DFT results

We ran r²SCAN+rVV10 on a MgNiSi(010) slab (space group Pnma) (11.9 Å slab) and found that its density of states within about 0.2 eV of the Fermi energy is 0.394 states/eV per atom.
When a GdFe₂B₂(101) slab (space group I4/mmm) (13.4 Å slab) is calculated with r2SCAN, the density of states within about 0.2 eV of the Fermi energy is 0.440 states/eV per atom, the spin polarization around the Fermi energy is 28.61 % and the maximum local spin moment is 7.001 μB.
When the (101) surface of Pd5Ag (space group P4/mmm) (10.7 Å film) is calculated with MS1, the density of states within about 0.2 eV of the Fermi energy is 1.460 states/eV per atom.
We ran PBEsol on the (100) surface of TiNiSi2 (space group P4/nmm) (10.7 Å film) and found that its density of states within about 0.2 eV of the Fermi energy is 0.762 states/eV per atom.